First-principles data

Compound & Space group & Case & Theory & Remark & Result \\
\hline
(VxAl1−x)2O3 (x = 0.75) & C2/c, monoclinic & chemically disordered alloy & r²SCAN+U & - & E_form -2.71 eV/atom \\
Na2PtSe2 & Cmc21 & As on Se's site, site 4a at 0 0.22 0.5 & r²SCAN with HSE06 band edges & further charges may be stable & full width at half maximum of the emission band at room temperature for hole capture at charge -1 0.29 eV \\